| Formula | Space group | Case | Functional | Remark | Surface energy σ [J m-2] |
|---|---|---|---|---|---|
| monoclinic Na₃Tl₂Br₅ (1 0 0) surface | C2/m | film thickness 12.6 Å | PET-MAD-S 1.6 (machine-learned potential) | - | 0.22 |
| monoclinic Ga₄BNP₄ (0 1 0) surface | Cm | film thickness 5.4 Å | r2SCAN+D3(BJ)-ATM | - | 0.98 |
| Y4ScAg5 | P4/mmm | (110) surface, 9.9 Å film | LDA | doubtful: it includes the strain energy of another functional's geometry | 1.23 |
| V4GaGe | P4/mmm | (110) surface, 8.9 Å film | PBEsol | - | 2.19 |